Simulation summary

crystal, symmetry, theory, result
V3GeCN, P-3m1, r²SCAN, dNN(V–C) 2.00 Å; dNN(V–N) 2.03 Å; dNN(V–Ge) 2.65 Å
LaPd2GaGe, P4/nmm, r²SCAN, dNN(Pd–Ge) 2.48 Å; dNN(Pd–Ga) 2.55 Å; dNN(La–Ge) 3.32 Å
KCN4HO5, Cc, r²SCAN, dNN(N–H) 1.02 Å; dNN(C–O) 1.22 Å; dNN(N–O) 1.22 Å; N–N nearest-neighbor distance 1.33 Å; dNN(K–O) 2.75 Å
CoInSb, F-43m, r²SCAN, dNN(Co–In) 2.67 Å; dNN(Co–Sb) 2.67 Å
NiHCl4, P-1, r2SCAN+U+rVV10, dNN(H–Cl) 1.30 Å; Cl–Cl nearest-neighbor distance 2.11 Å; dNN(Ni–Cl) 2.32 Å
Fr2AuBr7, I4/mmm, r2SCAN+rVV10, dNN(Au–Br) 2.46 Å; Br–Br nearest-neighbor distance 2.56 Å; dNN(Fr–Br) 4.02 Å
Y6PdZn5, Immm, r²SCAN, dNN(Y–Pd) 3.04 Å; dNN(Y–Zn) 3.04 Å
BaAgIn, C2/m, r²SCAN, dNN(Ag–In) 2.92 Å; dNN(Ba–Ag) 3.45 Å